BaSr2RuO5 (space group Immm); r²SCAN (remark: metallic, and in good metals electrons carry most of the heat); B/G 2.00; P-wave velocity VP 5.73 km/s; transverse sound velocity 3.14 km/s; mean acoustic wave velocity 3.50 km/s; Debye characteristic temperature 421 K; glass limit of κ_lat 1.1 W/mK
lanthanum nickel platinum germanide (La3Ni2Pt2Ge4) (space group Immm, No. 71); r²SCAN; La 5d orbital occupancy per atom 2.0; occupied La 5d band center relative to the Fermi level -2.71 eV; La 4f orbital occupancy per atom 0.2; occupied La 4f band center relative to the Fermi level -1.91 eV; Ni 3d orbital occupancy per atom 8.9; occupied Ni 3d band center relative to the Fermi level -1.91 eV
vanadium cobalt boride (V3Co20B6) (space group Fm-3m, No. 225); r²SCAN; shear modulus G 116 GPa; E 301 GPa; Poisson coefficient 0.29; crystallographic density Dx 8.30 g/cm3; B 240 GPa; universal anisotropy index A^U 0.04
LiBa2PuO6 (space group Fm-3m); r²SCAN; calculated direct gap Eg^dir 2.08 eV; calculated band gap including spin-orbit coupling 1.44 eV
sodium zinc antimonide (NaZn4Sb3) (space group P6_3/mmc, No. 194); r²SCAN; reflectivity (450 nm) 49 %; reflectivity (550 nm) 44 %; reflectivity (633 nm) 40 %; reflectivity (650 nm) 40 %
BaPdSi3 (space group I4mm); r²SCAN; shear modulus G 47.1 GPa; E 118 GPa; Poisson coefficient 0.26; crystallographic density Dx 5.46 g/cm3; B 80.9 GPa; universal anisotropy index A^U 0.22
CoPd3 (space group P4/mmm); r²SCAN; ε2 at 3 eV excluding the intraband (Drude) term 11; ε2 at 5 eV excluding the intraband (Drude) term 5.0
titanium zinc antimonide (TiZnSb) (space group P4/nmm, No. 129); r²SCAN; CIELAB lightness L* 74; redness (a*) 4; CIELAB yellow-blue coordinate b* -1; C* 4
NiPt3Te8 (space group C2/m); r2SCAN+rVV10; Ni 3d orbital occupancy per atom 8.8; occupied Ni 3d band center relative to the Fermi level -2.53 eV; Pt 5d orbital occupancy per atom 8.8; occupied Pt 5d band center relative to the Fermi level -4.26 eV; Te 5s orbital occupancy per atom 1.9; occupied Te 5s band center relative to the Fermi level -11.90 eV
intermetallic Dy2Pd2Pb (space group P4/mbm, No. 127); r²SCAN; DOS(EF) 0.51 per eV per atom
erbium iridium silicide (ErIrSi) (space group Pnma, No. 62); r²SCAN (remark: metallic, and in good metals electrons carry most of the heat); B/G 1.90; P-wave velocity VP 4.73 km/s; transverse sound velocity 2.64 km/s; mean acoustic wave velocity 2.93 km/s; Debye characteristic temperature 337 K; glass limit of κ_lat 0.83 W/mK
Y8AsTe3S3 (space group R-3m, No. 166); r2SCAN+rVV10; resistivity × MFP, worst axis 112 ×10⁻¹⁶ Ω m²
FeB-type ThSi; r²SCAN; partial DOS of Th 6d states at EF per eV and Th atom 0.56; partial DOS of Th 5f states at EF per eV and Th atom 0.23; partial DOS of Si 3p states at EF per eV and Si atom 0.21
iridium zinc silicide (Ir2ZnSi) (space group P4/mmm, No. 123), 193Ir nuclear gamma resonance (NGR) spectrum; r²SCAN; δIS (Ir, rel. to Ir metal) -0.70 mm/s
Fe3Sb4O6F6 (space group R3m, No. 160); r²SCAN; Néel temperature 100 K; mean-field estimate of the ordering temperature 160 K; paramagnetic Curie–Weiss temperature -171 K; magnon energy bandwidth 22 meV; maximum magnon velocity 7.8 km/s
Pd8Cu2In (space group C2/m); r²SCAN; In 5p orbital occupancy per atom 1.9; occupied In 5p band center relative to the Fermi level -3.68 eV